Calculated properties

| crystal | symmetry | system | functional | remark | result |
|---|---|---|---|---|---|
| BaZn2AsSb | P4/nmm | - | HSE06 | - | DOS within ~0.2 eV of E_F 0.204 states/eV per atom |
| Sc6CN2 | - | (100)-oriented film, ~14 Å thick, indexed on the ordered crystal's axes | r2SCAN | - | DOS within ~0.2 eV of E_F 0.648 states/eV per atom |
| Cu2ZnSiSe3Te | Cm | - | r2SCAN | - | volume 22.4 Å³ per atom |
| Co2NiSi3 (10-10) | P-3m1 | thickness t = 13.5 Å | PBEsol | - | DOS within ~0.2 eV of E_F 0.586 states/eV per atom |
| Cs2PbCl6 | P-3m1 | (10-10) surface, 18.9 Å film | r2SCAN+D3(BJ) | doubtful: it includes the strain energy of another functional's geometry | surface energy γ 0.18 J m-2 |
| In2Ga3P2Sb3 (0 1 0) | Cm | thickness t = 8.5 Å | r2SCAN+D3(BJ)-ATM | - | calculated band-gap energy 1.17 eV |
| Na2Li2MgZnTe4 | Cm | - | r2SCAN | - | m_h* (harmonic average over directions) 0.581 m0; arithmetic mean of the Voigt and Reuss shear moduli 14.56 GPa; Young's modulus E in the Hill approximation 36.88 GPa; ΔE_mix vs. P3m1 NaLiZnTe2 and P3m1 NaLiMgTe2 2.333 meV per atom; Hill-averaged Poisson ratio 0.266; longitudinal sound velocity v_l (polycrystalline) 3.370 km s⁻¹ |
| SrYBS4 | P2_1/m | neutral B monovacancy, 28 atoms per supercell | PBEsol | doubtful | total spin moment per cell 0.403 μ_B; highest spin magnetic moment among all atomic sites 0.159 μ_B |